Computed values

Crystal	Symmetry	System	Theory	Remark	Result	experimental value
Ir3B2	R-3c, No. 167	(01-12) slab	DFT (r2SCAN)	-	E_vac − EF 5.15 eV	-
MoVBa2O6	Fm-3m, No. 225	-	DFT (r2SCAN)	-	mean atomic volume 12.9 Å³ per atom	-
MgNaBr2Cl	Pnma, No. 62	(010) slab, alternative termination	DFT (r2SCAN)	-	surface formation energy 0.32 J/m²	-
Pt2Ag4Ga	I4/mmm	-	DFT (r2SCAN)	-	net magnetization 0.00 μB per atom	-
NbZrBa2O6	Fm-3m, No. 225	(210) slab	DFT (r2SCAN)	-	E_vac − EF 1.62 eV	-
In2MnO4	Fd-3m, No. 227	temperature: 300, grain: 50	Boltzmann equation in PET-OMat, on a structure that the potential relaxed and DFT didn't	-	mean LTC at 300 K (phonon Boltzmann equation, machine-learned force field) 16.22 W/mK; largest eigenvalue of the κl tensor at 300 K (MLIP + BTE) 16.22 W/mK; smallest eigenvalue of κ_lat (ML potential, phonon BTE, T = 300 K) 16.22 W/mK; κph anisotropy ratio (max/min, 300 K, MLFF + BTE) 1.00; average isotopically pure lattice thermal conductivity at 300 K (BTE, machine-learning potential) 16.23 W/mK; mean ratio of phonon linewidth to phonon frequency at 300 K from the Boltzmann equation with MLIP force constants 1.63 %	-
TcF4	I4/mmm, No. 139	temperature: 300	Boltzmann equation in r2SCAN+rVV10	without scattering by spins	⟨κ_latt⟩ at 300 K (r2SCAN, plus dispersion for layers and chains) 7.50 W/mK; lowest principal lattice thermal conductivity at 300 K from the phonon Boltzmann equation with r2SCAN force constants 2.89 W/mK; max-to-min anisotropy ratio of the phonon thermal conductivity at 300 K from r²SCAN BTE calculations 3.38	-
CuTa3O8	P21/c	-	r2SCANh	without LO-TO splitting	highest optical phonon frequency at Γ 924 cm^-1	-
YAsO3	C2/c, No. 15	-	r2SCAN+rVV10	-	mean atomic volume 13.7 Å³ per atom	-
Re5Si3	I4/mcm, No. 140	-	DFT (r2SCAN)	-	heat of formation -0.11 eV atom⁻¹	formation enthalpy -157.3 kJ/mol (tetragonal, 298 K, uncertainty 62.8 kJ/mol)
SnCdAg4	Amm2, No. 38	-	DFT (r2SCAN)	-	theoretical electronic band gap 0.00 eV	-
Mn4Sr7O15	I4/mmm, No. 139	-	r2SCAN+U	-	r2SCAN+U BTE phonon MFP at 50% thermal conductivity accumulation at 300 K 26.7 nm; four-phonon contribution to the total scattering rate of heat-carrying phonons at 300 K (BTE, r2SCAN+U) 8.1 %	-